Computed values

[r2SCAN+U] inverse spinel nickel gallate (space group Imma): volume = 10.3 Å³ per atom
[DFT (r2SCAN)] U2Ni2Sn (space group P4/mbm): volume = 19.7 Å³ per atom